DFT results

We ran PBEsol ΔSCF on r2SCAN+rVV10 geometries on a Cl atom (bonded to Si of the surface; one of 2 alike) of reacted MoOCl4 (split into Cl2MoO (on Si) and 2 × Cl (on Si)) on clean (100) surface of silicon with p(2×2) ordering of buckled dimers (at a coverage of 0.85/nm²) (remark: not checked against measurements; other products may be lower) and found that its Cl 2p3/2 CLS vs. Mo-bonded Cl in gas-phase MoOCl$_4$ is -1.85 eV.
We ran PBEsol ΔSCF on r2SCAN+rVV10 geometries on a Cl atom (in BCl2; bonded to B, and to Al of the surface; one of 2 alike) of reacted BCl3 (split into BCl2 (on Al and O) and Cl (on Al)) on clean α-Al$_2$O$_3$(0001) (at a coverage of 0.73/nm²) (remark: not checked against measurements; other products may be lower) and found that its Cl 2p3/2 CLS vs. B-bonded Cl in gas-phase BCl$_3$ is -1.95 eV.
We ran RPBE ΔSCF on r2SCAN+rVV10 geometries on a Cl atom (bonded to Al, and to Ru of the surface) of intact adsorbed AlMe2Cl on Ru(0001)-(2×2) with 0.25 ML of O in hcp sites (at a coverage of 0.99/nm²) (remark: not checked against measurements) and found that its core-level Cl 2p3/2 binding-energy shift (relative to Cl bonded to Al in gaseous AlMe2Cl, after adding the adsorbate-free surface's work function) is -1.80 eV.
We ran PBEsol ΔSCF on r2SCAN+rVV10 geometries on a Cl atom (in Cl2HHfSe; bonded to Hf; one of 2 alike) of the adsorbed product of the step O-HfCl3* + H2Se → O-HfCl2(SeH)* + HCl (earlier: HfCl4 binds at O-H and loses Cl as HCl) on α-cristobalite SiO$_2$(101) slab with single (Q3) silanols at a coverage of 4.9 nm⁻² (at a coverage of 0.61/nm²) (remark: not checked against measurements; the product may have lower forms) and found that its Cl 2p3/2 CLS vs. Hf-bonded Cl in gas-phase HfCl$_4$ is -1.47 eV.